DFT results

## SrZnIn2Pb [I4mm]
DFT-r2SCAN results
DOS within ~0.4 eV of E_F: 0.301 states/eV per atom

## Ti6SnGeN2 [C2/m], 2:2 superlattice
DFT-HSE06 results
DOS within ~0.4 eV of E_F: 0.422 states/eV per atom

## TiNi2Si2 [I4/mmm]
r2SCAN-L results
DOS within ~0.4 eV of E_F: 0.691 states/eV per atom

## InSnBi [P3m1]
mBEEF results
DOS within ~0.4 eV of E_F: 0.505 states/eV per atom

## Sr2AgHgBi2 [P3m1], 1:1 superlattice
optB88-vdW results
DOS within ~0.4 eV of E_F: 0.401 states/eV per atom

## YCu3P2 [P-3m1]
DFT (LDA) results
DOS within ~0.4 eV of E_F: 0.112 states/eV per atom

## Fe3Ni [C2/m]
DFT (LDA) results
DOS within ~0.4 eV of E_F: 1.650 states/eV per atom
spin polarization around the Fermi energy: 14.50 %
maximum atom-resolved spin moment: 1.865 μB

## Ta4Al3Si3 [P2/m], 1:1 superlattice
DFT (LDA) results
DOS within ~0.4 eV of E_F: 0.457 states/eV per atom